Pt5Ru4V4 (space group I4/m, no. 87) by r2SCAN => V/N 14 Å3/atom
Ta2V3Ge (space group P63/mmc) by r2SCAN => V/N 15 Å3/atom
ZnKRbH4 (space group Cmcm, no. 63) by r2SCAN => V/N 18 Å3/atom
Heusler AlCuAu2 by r2SCAN => V/N 15 Å3/atom
Ti2PaSr3O9 (space group P-3m1, no. 164) by r2SCAN => V/N 14 Å3/atom
Fe4CoRh (space group C2/m) by r2SCAN => V/N 12 Å3/atom
Al4Tc (space group Cm, no. 8) by r2SCAN => V/N 15 Å3/atom
LiBrF4 (space group C2/c, no. 15) by r2SCAN => V/N 14 Å3/atom